Computed values

According to r2SCAN+rVV10, monoclinic Cl₃OTi in P2₁, no. 4 has a volume per atom of 23.9 Å³ per atom.